First-principles data

- ZrTiGe [I4/mmm], Hf substituting for Ti, 1 in 10: r2SCAN+SOC (remark: doubtful: it includes the strain energy of another functional's geometry) substitution energy 0.33 eV
- CaV3O8 [C2/m], (110) surface, 4.7 Å film: r2SCAN+rVV10 electron affinity 5.52 eV
- Zr2In3 [P4/m]: r2SCAN meta-GGA volume 22.2 Å³/atom
- Pt2SSe3 [Cm], sheet, 2 layers: r2SCAN+D3(BJ) cleavage energy 0.47 J/m2
- Mg4Cd4S2AsTe5 [P1], close pair: DFT (PBEsol) interaction energy of the pair (negative for attraction) -0.802 eV
- AgIn4AlSe8 [P-42m], neutral Vac_{Se} defect (next to 1 Al and 2 In), 28-atom cell, from the pure elements: DFT-LDA (remark: doubtful: it includes the strain energy of another functional's geometry) formation energy 2.28 eV
- Sr3Ga3Ge2TaO14 [P321], In_{Ge} defect, 1 in 4: DFT-LDA (remark: doubtful: it includes the strain energy of another functional's geometry) substitution energy 4.01 eV
- Pt6Ni2Al [C2/m]: DFT (PBEsol) lowest optical phonon at the zone centre (negative if imaginary) 66.79 cm⁻¹